DFT results

Formula & Space group & Case & Method & Result \\
\hline
gallium monoarsenide & - & As–Mg defect pair (As$_{Ga}$–Mg$_{Ga}$), charge +1, atom: Mg with 4 As at 2.52 to 2.59 Å, part of the defect & r2SCAN & Mg Bader charge q (ground state) 1.53 e \\
molybdenum hemicarbide & No. 60 & vacancy-mediated Mg diffusion, substituting for Mo, with an Mo vacancy partner, cell setting a < c < b & r2SCAN & Bader charge of Mg in the lowest-energy configuration 1.64 e; μ(Mg) in the lowest-energy state 0 Bohr magnetons; ground-state relaxation volume -3.4 Å3; shortest Mg-C distance in the lowest-energy state 2.16 Å \\